Simulation summary

r2SCAN on r2SCAN+rVV10 geometries gives a polar o-phase (Pca21) HfO₂ (010) film with 6 layers of metal ions and vacuum on both sides (polar axis c, 2×1 cell, bare, doped with 2 N for O and 1 O vacancy per 53 Å² cell, dopants in the outermost cation layer at the face with the higher vacuum level before doping) (remark: the same calculation in r2SCAN+rVV10 missed its lab check; the doped film is only metastable with the dopants in the middle; includes a rearrangement of a face with the dopants in the middle) a segregation energy from the film's middle (negative if favorable) of -0.122 eV per N.

PBEsol on r2SCAN+rVV10 geometries gives a freestanding (001)-oriented monoclinic ZrO₂ (P21/c) thin film with a thickness of 6 cation layers (2×1 cell, bare, 2 N on O sites and 1 O vacancy per 54 Å² cell, dopants in the second cation layer) (remark: the same calculation in r2SCAN+rVV10 missed its lab check; includes a move of the O vacancy to the surface; the doped film is only metastable with the dopants in the middle) a segregation energy from the film's middle (negative if favorable) of -0.211 eV per N.

one-shot HSE06 on r2SCAN+rVV10 orbitals and geometries predicts that an isolated slab of 6 cation layers cleaved from bulk rutile GeO₂ (P42/mnm) along the (110) plane (2 × 1 lateral cell, no adsorbates, 2 N-for-O substitutions and 1 O vacancy per 36 Å² of cell area, dopants in the outermost cation plane) (remark: the same calculation in r2SCAN+rVV10 missed its lab check) has a segregation energy from the film's middle (negative if favorable) of -0.837 eV per N.

r2SCAN on r2SCAN+rVV10 geometries predicts that a substrate-free Hf₀.₅Zr₀.₅O₂ film 6 cation layers thick, cut parallel to the (101) plane of the tetragonal P42/nmc crystal (indexed on a 3.6 × 3.6 × 5.2 Å cell, Hf and Zr in alternate planes, bare, doped with 2 N for O and 1 O vacancy per 45 Å² cell, dopants in the outermost cation layer) (remark: the same calculation in r2SCAN+rVV10 missed its lab check; the doped film is only metastable; the doped film is only metastable with the dopants in the middle; includes a rearrangement of a face with the dopants in the middle) has a segregation energy from the film's middle (negative if favorable) of -0.319 eV per N.